First-principles data

## Rb2SnF6 [#164]
DFT-PBE results
calculated direct gap E_g,dir: 5.204 eV

## HfTi3O8 [P2/m], -1.5% biaxial strain in the (001) plane, other dimensions held
DFT-PBEsol results
remark: doubtful
E_strain: 8.920 meV atom⁻¹

## Ti4S5Se3 [P3m1], P3m1 order with 10% unlike pairs
GFN1-xTB (tight binding) results
remark: doubtful: it relaxed to a cell whose proportions differ from the given one's by over 8%
electronic density of states near the Fermi level (within about 0.4 eV): 0.806 states/eV per atom
ΔE relative to the P3m1 ordered structure (25% unlike pairs): 2.272 meV atom⁻¹

## Dy2GdTl5 [#63]
PBE+U results
volume: 27.5 A^3/atom

## MnFePt2 [#119], -0.5% uniaxial strain parallel to [001]
RPBE results
electronic density of states near the Fermi level (within about 0.2 eV): 0.637 states/eV per atom
average electron speed at the Fermi level: 3.432 10⁵ m/s
spin polarization P close to the Fermi level: 51.50 %
maximum spin magnetic moment on a single atom: 3.561 Bohr magnetons

## Cd2FeGe2O7 [#113]
DFT-r2SCAN results
maximum spin magnetic moment on a single atom: 3.790 Bohr magnetons

## SbNbBi2Cl2 [#156]
DFT-r2SCAN results
electronic density of states near the Fermi level (within about 0.2 eV): 0.522 states/eV per atom

## Sn2S2SeTe [#156]
r²SCAN+rVV10 results
electronic density of states near the Fermi level (within about 0.2 eV): 0.245 states/eV per atom

## HfZr2TiO8 [#82], +1% uniaxial strain parallel to [110]
DFT-PBEsol results
calculated band gap E_g: 3.38 eV

## MnFePtNi9 [P3m1], -2.4% biaxial strain in the (0001) plane
DFT-PBEsol results
volume: 10.7 A^3/atom

## α-Ga2O3 [R-3c], -1.2% biaxial strain in the (0001) plane
GFN1-xTB (tight binding) results
E_strain: 2.877 meV atom⁻¹
mean in-plane stress σ_∥ (positive = tensile): -3.729 GPa

## CoGe [Pm-3m]
DFT-PBEsol results
K_0: 176 GPa

## Sc2ZrN2S2 [P-6m2]
DFT (LDA) results
calculated band gap E_g: 0.51 eV

## K2NiF4-type Ca2GeO4 [#139]
DFT-PBEsol results
remark: doubtful
energy relative to the P21/c phase: 48.64 meV atom⁻¹

## WMo3S7Se [#156]
PBE+D3(BJ) results
volume: 17.6 A^3/atom

## beta-NaS [P63/mmc], at 4 GPa
DFT-PBEsol results
calculated band gap E_g: 1.22 eV